First-principles data

An F atom (bonded to Hf; one of 3 alike) of intact adsorbed HfF4 on amorphous Al2O3 bearing 7.2 OH groups per square nanometer (areal coverage of 0.90 per square nanometer) was studied in HSE06 ΔSCF on r²SCAN+rVV10 geometries (remark: not checked against measurements; one small patch, and a learned potential made the glass; the surface is metastable, as it has a lower form; a bond of the surface opens), where its F 1s core-electron binding energy shift (ΔCEBE) relative to F bound to Hf in an isolated HfF4 molecule equals -3.48 eV.
Within PBEsol ΔSCF on r²SCAN+rVV10 geometries, an F atom (bonded to Cl; one of 2 alike) of intact adsorbed ClF3 on amorphous HfO2 bearing 6.7 OH groups per square nanometer (areal coverage of 0.84 per square nanometer) (remark: not checked against measurements; one small patch, and a learned potential made the glass; at best metastable, as a reacted form is lower; less sure, as electrons probably drifted into a level that the hole pulls down) is found to have a ΔBE(F 1s) vs. F bonded to Cl at 1.61 Å in ClF3(g) of -6.02 eV.
Within PBEsol ΔSCF on r²SCAN+rVV10 geometries, an F atom (bonded to Si of the surface) of reacted SiMe3F (split into C3H9Si (on Si) and F (on Si)) on clean Si(100)-p(2×2) with buckled dimers (areal coverage of 0.85 per square nanometer) (remark: not checked against measurements; other products may be lower) is found to have a core-level F 1s binding-energy shift (relative to F bonded to Si in gaseous SiMe3F) of -1.45 eV.
An F atom (bonded to Hf; F-Hf 1.90 Å; one of 2 alike) of intact adsorbed HfF4 on a-SiO2 with CH3 bonded to surface Si at 4.1 groups/nm² (areal coverage of 0.69 per square nanometer) was studied in HSE06 ΔSCF on r²SCAN+rVV10 geometries (remark: not checked against measurements; one small patch, and a learned potential made the glass), where its F 1s core-electron binding energy shift (ΔCEBE) relative to F bound to Hf in an isolated HfF4 molecule equals -2.82 eV.